First-principles data

* Ti3SiC, (001)-oriented slab, thickness t ≈ 12 Å (ordered-cell indices), Ta substitution at the outermost Ti sites: BEEF-vdW DOS within ~0.2 eV of EF 0.643 states/eV per atom
* Ga5NAs4 [Imm2], (100) surface plane, 7.7 Å thick film: BEEF-vdW electron affinity 4.19 eV